DFT results

crystal, space group, case, theory, remark, result
a-HfO2 (6.7 OH/nm²), -, "tetrakis(dimethylamido)hafnium adsorbed on a full inhibitor layer of bis(dimethylamino)dimethylsilane (bound by SiMe2(NMe2)2 + H* → SiC4H12N* + C2H7N; 1.7 per nm²), supercell area of 1.19 nm²", transition-state theory on optB88-vdW//r2SCAN+rVV10, not checked against measurements; one patch of a glass that a learned potential made; with estimated vibrations, Arrhenius activation energy of molecular desorption (250 °C) 1.05 eV; log10 of the rate constant of molecular desorption in s⁻¹ (150 °C) 6.6; log10 of the rate constant of molecular desorption in s⁻¹ (250 °C) 9.0; log10 of the rate constant of molecular desorption in s⁻¹ (350 °C) 10.6
La2IrIn8, P4/mmm, r2SCAN-relaxed structure, LAK, -, ballistic conductance per area (across the (001) plane) 0.265 ×10¹⁵ S/m²; ballistic conductance per area (across the (100) plane) 0.462 ×10¹⁵ S/m²; ballistic conductance per area (across the (110) plane) 0.484 ×10¹⁵ S/m²; ballistic conductance per area (across the (101) plane) 0.450 ×10¹⁵ S/m²; ballistic conductance per area (across the (111) plane) 0.471 ×10¹⁵ S/m²
polar orthorhombic (Pca21) ZrO2 with In on 3.12% of the cation sites and Nb on 3.12% of the cation sites, -, "stress-free, one quasi-random Zr30InNbO64 cell, uniform polarization reversal through the tetragonal structure", DFT-r2SCAN, the same calculation in r2SCAN+rVV10 missed its lab check; real films switch at far lower fields, intrinsic coercive field from the path's steepest slope (forward) 9.6 MV/cm; intrinsic coercive field from the path's steepest slope (backward) 9.8 MV/cm
SiH4(a) + Br(a) → SiH3(a) + HBr(a) on C54 TiSi2(111) (Si-terminated), -, -, optB88-vdW//rev-vdW-DF2, not checked against measurements; a pose with a barely broken bond is lower, reaction energy (each species adsorbed separately) 0.82 eV
gas-phase reaction AlMe(NMe2)2 → AlMe(NMe2) + NMe2, -, -, CCSD(T)//PBE0-D3(BJ), not checked against measurements, bond dissociation enthalpy at 298 K 386.2 kJ/mol
amorphous InGaZnO4 of low density (4.75 g/cm³), -, "Zn atom (bonded to 4 O; 3.83 Å from the defect) at interstitial H (charge -1; as H on metal; nearest metals Ga at 1.6 Å, In at 2.6 Å, Zn at 2.7 Å, In at 3.4 Å and Ga at 3.6 Å)", LAK on r2SCAN geometries, such values missed their lab check; a learned potential made the glass; usually not the lowest form at this charge, quadrupole coupling C_Q of ⁶⁷Zn 24.3 MHz
layered hexagonal (held flat) ZnO with Ca on 50% of the cation sites, -, "stress-free, one quasi-random Zn24Ca24O48 cell", r2SCAN+rVV10, the same calculation in HSE06 missed its lab check, theoretical band gap (counting any defect levels) 2.27 eV
reaction cyclo[CH(SiCl3)CHCHCHCH]* → cyclo[CH(SiCl2)CHCHCHCH]* + Cl* on Si-terminated hexagonal MoSi2(10-11), -, -, rev-vdW-DF2, "this method missed its lab check; the barrier may be too low, as DFT didn't follow the whole path", activation barrier from the adsorbed reactant 1.45 eV; energy of the transition state relative to the gas-phase reactant 0.07 eV
Fe-substituted polar orthorhombic HfO2 with Fe on 6.25% of cation sites and 1.56% of the O sites vacant to compensate it, -, "zero stress, single Hf30Fe2O63 SQS, homogeneous polarization switching via the tetragonal phase", r2SCAN+rVV10, the tetragonal structure is distorted, mean travel of the anions relative to the cations 0.540 Å; effective charge of an anion over its travel -1.94 e
gas-phase reaction [Li(OiPr)]2 → 2 Li(OiPr), -, -, CCSD(T)//PBE0-D3(BJ), not checked against measurements, dissociation enthalpy at 298 K 240.6 kJ/mol
OSiO* → SiO* + O* on Al/Sc-terminated Al3Sc(111), -, -, harmonic transition-state theory on optB88-vdW//rev-vdW-DF2, the same calculation in rev-vdW-DF2 missed its lab check on barriers, "log10 of the forward rate constant in s⁻¹ (200 °C) 10.6; log10 of the forward rate constant in s⁻¹ (300 °C) 10.9; log10 of the forward rate constant in s⁻¹ (400 °C) 11.1; log10 of the backward rate constant in s⁻¹ (300 °C, per site at unit coverages) 8.8"
amorphous Ga-Zn oxide (Ga:Zn = 1:5), -, "Ga atom (bonded to 4 O; 3.27 Å from the defect) at interstitial H (charge -1; as H on metal; nearest metals Zn at 1.6 Å, Zn at 1.8 Å, Zn at 2.6 Å, Ga at 2.9 Å and Zn at 3.2 Å)", DFT-r2SCAN, such values missed their lab check; a learned potential made the glass; usually not the lowest form at this charge, quadrupole coupling C_Q of ⁷¹Ga -20.5 MHz; field-gradient asymmetry η 0.71